Simulation summary

Task: estimate the r2SCAN+rVV10 result for a substrate-free Hf₀.₅Zr₀.₅O₂ film 8 cation layers thick, cut parallel to the (110) plane of the monoclinic P21/c crystal (clean (2×1) slab, Hf planes alternating with Zr planes) (remark: not checked against measurements).
Answer: mean M–(μ_2-O) bond distance on the face with the higher vacuum energy level 1.98 Å, mean Bader charge on O atoms coordinated to 2 cations on the higher-vacuum-level face -1.25 e, mean M–(μ_3-O) bond distance on the face with the higher vacuum energy level 2.11 Å and mean Bader charge on O atoms coordinated to 3 cations on the higher-vacuum-level face -1.31 e

Task: estimate the r2SCAN+rVV10 result for a free-standing (101) slab of polar orthorhombic (Pca21) ZrO₂ with 8 cation layers (slab at -1.5% equibiaxial strain, polar axis along [001], coverage of 1 OH⁻ (positive face) and 1 H⁺ (negative face) per 36 Å²) (remark: not checked against measurements).
Answer: mean M–(μ_2-O) bond distance on the face with negative bound charge 1.98 Å, average Bader charge of 2-fold cation-coordinated oxygen at the negatively polarized surface -1.25 e, mean M–(μ_3-O) bond distance on the face with negative bound charge 2.14 Å, average Bader charge of 3-fold cation-coordinated oxygen at the negatively polarized surface -1.32 e, avg. OH–cation bond length (CN 2, negative polar face) 2.23 Å and average Bader charge of OH coordinated to 2 cations on the negatively polarized surface -0.71 e

Q: What does r2SCAN+rVV10 give for a free-standing (011) slab of polar orthorhombic (Pca21) HfO₂ with 8 cation layers (37 Å² surface cell with 1 N on the positive face and 1 F on the negative, each in place of one O, polar along [001]) (remark: not checked against measurements)?
A: The avg. O bond length (O CN = 2, positive polar face) is 1.99 Å, the average Bader charge on O atoms bonded to 2 cations at the positively polarized surface is -1.28 e, the avg. O bond length (O CN = 3, positive polar face) is 2.12 Å and the average Bader charge on O atoms bonded to 3 cations at the positively polarized surface is -1.32 e.

Q: What does r2SCAN+rVV10 give for an unsupported ultrathin film of rutile-phase TiO₂ (P42/mnm) consisting of 6 cation planes parallel to (101) (oxygen added in peroxide form, 2 O per side in a 50 Å² (2×1) cell) (remark: not checked against measurements)?
A: The mean surface M–(μ_2-O) bond distance is 1.84 Å, the mean Bader charge qB of μ_2-O at the surface is -1.07 e, the mean surface M–(μ_3-O) bond distance is 1.98 Å, the mean Bader charge qB of μ_3-O at the surface is -1.19 e, the mean bond length of peroxide O bound to 2 cations (at the surface) is 2.09 Å and the mean Bader charge of peroxide O bound to 2 cations (at the surface) is -0.59 e.